Computed values

With DFT (LDA), we obtain for Al₆As₅P in Cm (remark: doubtful) a conduction-band effective mass of 0.36 m0. With HSE06+D3, we obtain for a 2D sheet of CaI₆Sr₂ in C2/m (1-layer-thick film) a cleavage energy Ecl of 0.10 J/m^2. With HSE03, we obtain for BiGaPd₂Ti₂(110) surface in I-42d (thickness t = 8.6 Å) an electron affinity (EA) of 3.91 eV. With DFT-PBEsol, we obtain for a neutral aluminum-on-rhodium antisite (Al_Rh) in Al₃Hf₃PdRh₂ in P31m (27-atom simulation cell, with respect to the elemental phases) a formation energy E_f of 1.45 eV. Calculations on Ca₄In₃ in R-3 with DFT-r2SCAN yield a formation energy of -0.51 eV atom⁻¹. With BEEF-vdW, we obtain for silver incorporated on the vanadium sublattice (Ag_V) in A15 PdV₃ in Pm-3n (1 in every 24 substituted) (remark: doubtful: it includes the strain energy of another functional's geometry) a substitution energy of 1.10 eV. With DFT-HSE06, we obtain for the (100) surface of BaMnPF in P4/nmm (3.9 Å film) an electronic density of states near the Fermi level (within about 0.2 eV) of 0.186 states/eV per atom, a spin polarization near EF of -0.69 % and a maximum spin magnetic moment on a single atom of 3.974 μ_B. With DFT-r2SCAN, we obtain for a neutral vacancy on the strontium sublattice (v_Sr) (site 2 of 2) in MoO₈Sr₄V in Cmmm (supercell of 28 atoms) (remark: doubtful) a spin polarization near EF of 54.62 % and a net spin magnetization integrated over the cell of 3.272 μ_B. Calculations on Ni2ZnAl2 in P-3m1 with MS-PBEl (remark: doubtful: it includes the strain energy of another functional's geometry) yield a formation energy of -0.44 eV atom⁻¹. Calculations on ordered W₀.₆₂₅Mo₀.₃₇₅ in P4/mmm with DFT-r2SCAN yield an average volume per atom of 15.8 Å3/atom. With DFT-HSE06, we obtain for Bi₂Ca₃HNa in Immm a calculated energy gap of 1.47 eV. Calculations on bismuth incorporated on the sulfur sublattice (Bi_S) (site 5 of 6) in HgS₆Zn₅ in P3m1 (1 in every 24 substituted) with r²SCAN0 (remark: doubtful) yield a net spin magnetization integrated over the cell of 0.000 μ_B and a maximum spin magnetic moment on a single atom of 0.000 μ_B. With DFT-HSE06, we obtain for tin incorporated on the antimony sublattice (Sn_Sb) in Nb₂SbTi in P4₂/mmc (1 in every 8 substituted) an electronic density of states near the Fermi level (within about 0.4 eV) of 0.814 states/eV per atom. Calculations on Ag₈Al₃ in C2/m with MS1 yield an electronic density of states near the Fermi level (within about 0.4 eV) of 0.259 states/eV per atom. Calculations on neutral interstitial nitrogen (Nᵢ) in HfPt₇ in C2/m (supercell of 32 atoms) with DFT-PBEsol yield an electronic density of states near the Fermi level (within about 0.4 eV) of 0.856 states/eV per atom. With DFT-r2SCAN, we obtain for a neutral vacancy on the sulfur sublattice (V_S) (site 2 of 4) in Cd₇HgS₄Se₄ in P1 (32-atom simulation cell, with respect to the elemental phases) a formation energy E_f of 2.24 eV. Calculations on a neutral vacancy on the lutetium sublattice (V_Lu) in H₆LuNaRu in F-43m (supercell of 36 atoms) with MS-PBEl yield a net spin magnetization integrated over the cell of 3 μ_B and a maximum spin magnetic moment on a single atom of 0.615 μ_B. With r²SCAN+rVV10, we obtain for cobalt incorporated on the nickel sublattice (Co_Ni) in Heusler AlNi₂V (1 in every 16 substituted) (remark: doubtful) a substitution energy of -0.05 eV. Calculations on tellurium incorporated on the sulfur sublattice (Te_S) in Cu₂MgSSe₃Si in Cm (1 in every 4 substituted) with DFT-r2SCAN yield a unit-cell edge length a of 7.988 Å, a b of 7.996 Å, a length of lattice vector c of 6.708 Å, a mean distance between the dopant and its 4 nearest neighbours of 2.573 Å and a volumetric strain based on volume per atom of 2.647 %. With DFT-HSE06, we obtain for strontium incorporated on the barium sublattice (Sr_Ba) in BaPtZn in P6₃/mmc (1 in every 8 substituted) a substitution energy of -0.04 eV. Calculations on Al₅Co₄Pd(101) surface in P4/mmm (thickness t = 5.5 Å) with DFT-r2SCAN yield a mean distance to the closest neighbouring atom of 2.451 Å, a separation of the film's two opposite outermost atomic planes of 5.330 Å and a smallest interatomic separation of 2.395 Å. Calculations on germanium incorporated on the sulfur sublattice (Ge_S) in hawleyite (CdS) (1 in every 16 substituted) with OFR2 yield a net spin magnetization integrated over the cell of 2 μ_B and a maximum spin magnetic moment on a single atom of 0.464 μ_B. Calculations on Ba₆IrPt(11-20) surface in R-3 (thickness t = 11.4 Å) with DFT-r2SCAN yield a γ_surf of 0.47 J/m^2. Calculations on a neutral copper-on-hafnium antisite (Cu_Hf) (8-fold site) in Cu₃Hf₅ in P4/mmm (supercell of 32 atoms) with optPBE-vdW yield an electronic density of states near the Fermi level (within about 0.4 eV) of 0.737 states/eV per atom. Calculations on the (110) surface of TiTaNbRh in F-43m (4.5 Å film) with DFT-r2SCAN yield a γ_surf of 2.23 J/m^2. Calculations on a sheet of VSn2S5Se in Cm (1 layer) with HSE06+D3(BJ) (remark: doubtful) yield an ionization potential of 6.52 eV. Calculations on Cu₂Pt in P-3m1 with HSE12s yield a calculated energy gap of 0.00 eV. With r²SCAN+D3(BJ), we obtain for Se₁₂Ta₇ in C2/m an electronic density of states near the Fermi level (within about 0.4 eV) of 0.458 states/eV per atom. Calculations on ordered YTe₀.₅Se₀.₅ in P6₃/mmc with DFT-HSE06 yield an electronic density of states near the Fermi level (within about 0.4 eV) of 0.291 states/eV per atom. Calculations on Au₂MgY in P4/mmm with r²SCAN+SOC yield an average volume per atom of 20.2 Å3/atom. With MS1, we obtain for a neutral vacancy on the mercury sublattice (V_Hg) (site 2 of 3) in ordered Cd₀.₅Hg₀.₅Se in P3m1 (36-atom simulation cell, with respect to the elemental phases) (remark: doubtful: it includes the strain energy of another functional's geometry) a formation energy E_f of 2.35 eV. With DFT-r2SCAN, we obtain for a (010)-oriented slab of AuHfN (around 10 Å in thickness, indices relative to the ordered structure's axes, outermost Au exchanged for Hg) an electron work function of 3.80 eV.